First-principles data

the reaction AlBrI3* → AlBrI2* + I* on Al-terminated D023-ZrAl3(110) | r2SCAN+rVV10//rev-vdW-DF2 (remark: the same calculation in rev-vdW-DF2 missed its lab check; no saddle, as the path falls straight to the products) | E_max(proposed path) − E(adsorbed reactant): 0.22 eV
elementary step Al(CH3CH(CH2)CH3)(C5H5)* -> Al(C5H5)* + CH3CH(CH2)CH3* over Al-terminated Al3Ti(110) | RPBE//rev-vdW-DF2 (remark: no saddle, as the path falls straight to the products) | E_max(proposed path) − E(adsorbed reactant): 0.14 eV
reaction SiH3N(CH3)2* → SiH2N(CH3)2* + H* on Si-terminated NbSi2(10-12) precovered with 3.9 N(CH3)2 per nm², A = 1.53 nm² | r2SCAN+rVV10//rev-vdW-DF2 (remark: the same calculation in rev-vdW-DF2 missed its lab check on clean surfaces' barriers; an adsorbed state may be short-lived; the layer rearranges into a higher form than its reference, and a lower one may exist; getting through the layer probably has a higher barrier; no saddle, as the path falls straight to the products; the top lies below the separated reactants or products) | E_max(proposed path) − E(adsorbed reactant): -0.15 eV